Simulation summary

With PBEsol+DMFT, we obtain for Co at the Zr position in zirconium oxide Zr3O (P6_322) (1 out of 18) a largest lasting moment of a d shell in the paramagnet of 0.967 μB and a largest instantaneous moment of a d shell of 1.659 μB.

Calculations on Cr4ZnC2P (11-20) (P-6m2) (thickness t = 5.7 Å) with PBEsol+DMFT yield a largest lasting moment of a d shell in the paramagnet of 2.840 μB and a largest instantaneous moment of a d shell of 3.220 μB.

Calculations on Zr at the Hf position (14-fold site) in intermetallic Hf6NiGa2 (P-62m) (16.7% Zr-doped) with PBEsol+DMFT yield a largest lasting moment of a d shell in the paramagnet of 0.036 μB and a largest instantaneous moment of a d shell of 1.066 μB.

With PBEsol+DMFT, we obtain for Pd at the Co position in beta-CoGa (1 out of 16) a largest lasting moment of a d shell in the paramagnet of 0.267 μB and a largest instantaneous moment of a d shell of 1.388 μB.

Calculations on intermetallic Hf3TaRh2 (P4/mmm) with PBEsol+DMFT yield a largest lasting moment of a d shell in the paramagnet of 0.000 μB, a largest instantaneous moment of a d shell of 1.229 μB and a mass enhancement of the quasiparticles of 1.025.

With PBEsol+DMFT, we obtain for intermetallic CoPt3Ni2Al6 (C2/m) (remark: not the ground state) a largest lasting moment of a d shell in the paramagnet of 0.633 μB and a largest instantaneous moment of a d shell of 1.430 μB.

Calculations on the lanthanum manganese palladium antimonide La2MnPd3Sb4 (C222) with PBEsol+DMFT (remark: not the ground state) yield a largest lasting moment of a d shell in the paramagnet of 3.508 μB and a largest instantaneous moment of a d shell of 3.644 μB.

Calculations on MnCr3Co4Ge4 (C2/m) with PBEsol+DMFT yield a largest lasting moment of a d shell in the paramagnet of 3.194 μB and a largest instantaneous moment of a d shell of 3.423 μB.

With PBEsol+DMFT, we obtain for a neutral Se-on-Si antisite in ordered Zr0.5Ti0.5SiSe (P4mm) (24-atom supercell) a largest lasting moment of a d shell in the paramagnet of 0.115 μB and a largest instantaneous moment of a d shell of 1.570 μB.

Calculations on Ti substituting for Lu (8-fold site) in Lu5Sn3 (P63/mcm) (10% Ti) with PBEsol+DMFT yield a largest lasting moment of a d shell in the paramagnet of 0.713 μB and a largest instantaneous moment of a d shell of 1.779 μB.

Calculations on a neutral Ir vacancy (site 1 of 2) in intermetallic MoIr6Rh (P-6m2) (24-atom supercell) with PBEsol+DMFT yield a largest lasting moment of a d shell in the paramagnet of 0.108 μB and a largest instantaneous moment of a d shell of 1.769 μB.

Calculations on Fe at the Ni position (next to 4 Mn and 8 Ni) in intermetallic MnNi6Ga (P4/mmm) (1 out of 24) with PBEsol+DMFT yield a largest lasting moment of a d shell in the paramagnet of 3.370 μB and a largest instantaneous moment of a d shell of 3.575 μB.